Simulation summary

With r²SCAN with HSE06 band edges, we obtain for Ti at the Al position in luzonite AlGa3As4 (#215) (alloy with ordered site occupancies) (remark: less sure for a partly filled d or f shell; this method missed its lab check) a transition level above valence band (+1/0) of 0.69 eV, a transition level below conduction band (+1/0) of 0.98 eV, a transition level above valence band (0/-1) of 1.31 eV and a transition level below conduction band (0/-1) of 0.36 eV.